Computed values

crystal & system & functional & remark & change in ionization potential relative to the bare film (from the bulk VBM, averaged over both surfaces) [eV] \\
\hline
free-standing (111) slab of monoclinic (P21/c) ZrO$_{2}$ with 5 cation layers & surface loading of 3 H$_{2}$O for every 49 Å² of each face & one-shot HSE06 on r²SCAN+rVV10 orbitals and geometries & not checked against measurements; sensitive to the arrangement of H & -0.46 \\
free-standing (010) slab of monoclinic (P21/c) HfO$_{2}$ with 6 cation layers & surface loading of 2 NH$_{3}$ for every 26 Å² of each face & one-shot HSE06 on r²SCAN+rVV10 orbitals and geometries & not checked against measurements; sensitive to the arrangement of H & -3.55 \\